1. diamond cubic Si, Ge_Si-C_i associate, charge 0, Cs symmetry, local vibrational mode: the highest of 2: HSE06 at r2SCAN's lattice harmonic vibrational frequency (64-site supercell, single k-point) 977 cm⁻¹
2. (101) surface of α-cristobalite SiO2 with 4.9 NH2 groups per nm², band of the skeletal bend at N bonded to two C and Hf (mixed with the skeletal bend at Hf bonded to five N; the higher in wavenumber of 2 such; 2 modes per cell) at the reacting site after the step N-H* + Hf(NEtMe)4 → N-Hf(NEtMe)3* + HNEtMe, lateral cell size 1.6 nm²: PBEsol (remark: such values missed their lab check in r2SCAN+rVV10; one of several forms of this termination; the product may have lower forms) intensity-weighted mean harmonic frequency 409 cm⁻¹
3. hydroxylated m-HfO2(-111) surface (OH coverage: 2.3 nm⁻² terminal, 2.3 nm⁻² bridging), band of the bend of OH bonded to Hf (3 modes per cell) at the reacting site before the step O-H* + HfI4 → O-HfI3* + HI, lateral cell size 1.3 nm²: r2SCAN+rVV10 (remark: such values missed their lab check in r2SCAN+rVV10) intensity-weighted mean harmonic frequency 693 cm⁻¹, ν̃_harm with H replaced by ²H 501 cm⁻¹
4. 4H-SiC (space group P6_3mc), Cl_C-Mg_Si associate, 4H polytype, charge -1, C1 symmetry, local vibrational mode: the only one, mostly of atoms other than the defect's Mg: PBEsol at r2SCAN's lattice (remark: may lie within the host's longitudinal optical band) mode frequency (harmonic) 950 cm⁻¹
5. otherwise H-covered Ge(001)-2×1, with its top layer of Si, band of the Si-H stretch of SiH2 bonded to two Ge (the higher in wavenumber of 2 such; one mode per cell) at the reacting site before the step Cl* + H* → HCl(g) (with both atoms from the first of two neighbouring top atoms that aren't dimerised (SiH-Cl and SiH-H); each site atom also has an outer H), lateral cell size 2.6 nm²: PBEsol harmonic normal-mode frequency 2140 cm⁻¹
6. beta-Si3N4 (space group P6_3/m), Mg_Si-H_i associate, charge -1, C1 symmetry, local vibrational mode: the highest of 3 found about its light atoms, mainly a stretch of N-H: r2SCAN (remark: further local modes may be missing; rough, as the stretch pulls hard on its neighbours) mode frequency (harmonic) 2942 cm⁻¹, ω_harm (defect H → D) 2149 cm⁻¹, harmonic LVM frequency for ¹⁵N instead of ¹⁴N at one nitrogen located 1.04 Å from the defect hydrogen 2936 cm⁻¹
7. Si0.5Ge0.5(100)-(2×1), with one H on each dimer atom, band of the bend of SiH bonded to three Ge (one mode per cell), 1.2 nm² cell: rev-vdW-DF2 (remark: one random arrangement of the alloy) harmonic normal-mode frequency 574 cm⁻¹
8. hydroxylated α-Al2O3(0001) with a bridging OH density of 15.3 nm⁻², band of the O-C stretch of CH3 bonded to O (mixed with the rock of CH3 bonded to O; the higher in wavenumber of 2 such; one mode per cell) at the reacting site after the step O-H* + Hf(OMe)4 → O-Hf(OMe)3* + MeOH, lateral cell size 1.4 nm²: PBEsol (remark: such values missed their lab check in r2SCAN+rVV10; the product may have lower forms) harmonic normal-mode frequency 1190 cm⁻¹